First-principles data

PBEsol on rescaled r2SCAN geometries run on NbAs (space group I41md), free-standing 0.69 nm thick (100) film, 4 atomic layers, with 2.4 O atoms/nm² adsorbed in an ordered layer on the top face (remark: this method missed its lab check on elements' work functions) finished: work function (mean of the top and bottom faces) = 4.61 eV